Formula, Case, Theory, Remark, Result
substitutional N on an O site near the amorphous HfO2/amorphous In3GaZn2O8 interface, "d = 6.4 Å from interface 1 into a-In3GaZn2O8, first shell 1 Ga / 2 In / 1 Zn", TASK, one site in one model; a metastable level in HSE06; the glass itself may hold the carrier; includes a wider rearrangement of the stack; not converged with the cell's size; its depth differs with its charge; the same calculation in HSE06 missed its lab check, thermodynamic transition level ε(+4/+3) relative to the valence band maximum of amorphous In3GaZn2O8 0.07 eV
substitutional N on an O site near the amorphous Al2O3/amorphous In3GaZn2O8 interface, "0.2 Å from interface 1 in a-Al2O3, coordinated by 3 Al", r2SCAN, one site in one model; the same calculation in HSE06 missed its lab check, thermodynamic transition level ε(+1/-1) relative to the valence band maximum of amorphous In3GaZn2O8 0.64 eV